First-principles data

rVV10 run on Ga3AsSb2 [P3m1, #156], neutral point defect V_Sb (site 1 of 2), pure-element reservoirs, 24-atom supercell (remark: doubtful: it includes the strain energy of another functional's geometry) finished: formation energy E_f = 2.08 eV
PET-OMat-S (machine-learned potential) run on W2GeSi3 [Cmmm, #65], neutral point defect V_Si (next to 2 Ge, 3 Si and 5 W), pure-element reservoirs, 24-atom supercell finished: formation energy E_f = 2.00 eV
PBEsol run on Ga3P2As [Imm2, #44], neutral point defect V_Ga (next to 1 As and 3 P), pure-element reservoirs, 30-atom supercell finished: formation energy E_f = 4.00 eV
MACE-MPA-0 (machine-learned potential) run on Sr2TiSnO6 [I4/m, #87], neutral point defect V_Sr, pure-element reservoirs, 30-atom supercell finished: formation energy E_f = 8.36 eV
r2SCAN+D3(BJ)-ATM run on wurtzite GeC [P63mc], neutral H interstitial, 48-atom cell, Ge-rich (remark: doubtful: it includes the strain energy of another functional's geometry) finished: formation energy E_f = 2.77 eV
PBE+D3(BJ) run on InGaAlP3 [P3m1], neutral P-on-Al antisite, 24-atom cell, from the pure elements (remark: doubtful: it includes the strain energy of another functional's geometry) finished: formation energy E_f = 2.71 eV
MACE-MPA-0+D3(BJ) (machine-learned potential) run on HfZrGe2O8 [C2, #5], neutral point defect V_O (site 2 of 2), pure-element reservoirs, 24-atom supercell finished: formation energy E_f = 4.34 eV
r2SCAN+rVV10 run on MnSb2Se4 [P-1, #2], neutral point defect Sb_i, pure-element reservoirs, 28-atom supercell (remark: not the ground state; doubtful: it includes the strain energy of another functional's geometry) finished: formation energy E_f = 1.67 eV
r2SCAN run on NaMgF3 [Pnma, #62], neutral point defect V_F (3-fold site), pure-element reservoirs, 40-atom supercell finished: formation energy E_f = 7.18 eV
PBEsol run on Sn2SeS3, neutral point defect S_Se in a sheet, pure-element reservoirs, 36-atom supercell (remark: doubtful: it includes the strain energy of another functional's geometry) finished: formation energy E_f = -0.13 eV
PBEsol run on rhombohedral BaTiO3 [R3m, #160], neutral point defect Ti_Ba, pure-element reservoirs, 35-atom supercell finished: formation energy E_f = 3.13 eV
PBEsol run on TaNbN2 [P-6m2, #187], neutral point defect V_N, pure-element reservoirs, 36-atom supercell (remark: doubtful: it includes the strain energy of another functional's geometry) finished: formation energy E_f = 4.87 eV
r2SCAN run on Sn4Ge3Si5 [Cm], neutral Ge-on-Si antisite (site 2 of 5), 36-atom cell, from the pure elements (remark: doubtful: it includes the strain energy of another functional's geometry) finished: formation energy E_f = -0.18 eV
LDA run on GaAlAsSb [R3m], neutral Ga-on-Al antisite, 28-atom cell, from the pure elements (remark: doubtful: it includes the strain energy of another functional's geometry) finished: formation energy E_f = 0.30 eV
PBE+D3(BJ) run on NbWSe4 [P-6m2, #187], neutral point defect V_Nb, pure-element reservoirs, 54-atom supercell finished: formation energy E_f = 4.64 eV
LDA run on calcite-type GaBO3, neutral point defect V_B, pure-element reservoirs, 40-atom supercell (remark: doubtful: it includes the strain energy of another functional's geometry) finished: formation energy E_f = 10.83 eV
vdW-DF-cx run on Sc7InN8 [C2/m], neutral Sc vacancy (site 4 of 4), 32-atom cell, from the pure elements (remark: doubtful: it includes the strain energy of another functional's geometry) finished: formation energy E_f = 9.94 eV
PET-OMat-S (machine-learned potential) run on ZrTiN2 [R-3m, #166], neutral point defect V_Zr, pure-element reservoirs, 28-atom supercell finished: formation energy E_f = 2.61 eV
PET-MAD-S 1.6 (machine-learned potential) run on stumpflite (PtSb), neutral point defect H_i, 32-atom simulation cell, Sb-rich chemical potentials finished: formation energy E_f = 1.08 eV
SevenNet-l3i5 (machine-learned potential) run on Cs2CdHgF6 [Fm-3m], neutral Cs vacancy, 30-atom cell, from the pure elements finished: formation energy E_f = 4.90 eV
PBE run on Cd3SeTe2 [P6_3mc, #186], neutral point defect V_Se, pure-element reservoirs, 36-atom supercell finished: formation energy E_f = 2.39 eV
MACE-MPA-0 (machine-learned potential) run on Li2AuGe [F-43m, #216], neutral point defect V_Li (next to 4 Ge and 4 Li), pure-element reservoirs, 32-atom supercell finished: formation energy E_f = 0.83 eV
LDA run on Hf3N4 [I-43d, #220], neutral point defect V_N, 28-atom simulation cell, N-rich chemical potentials (remark: doubtful: it includes the strain energy of another functional's geometry) finished: formation energy E_f = 5.44 eV
RPBE run on YAuO2 [P6_3/mmc, #194], neutral point defect V_Au, biaxially strained by -1.5% in the (0001) plane, supercell of 32 atoms, pure-element chemical potentials (remark: doubtful: it includes the strain energy of another functional's geometry) finished: formation energy E_f = 0.91 eV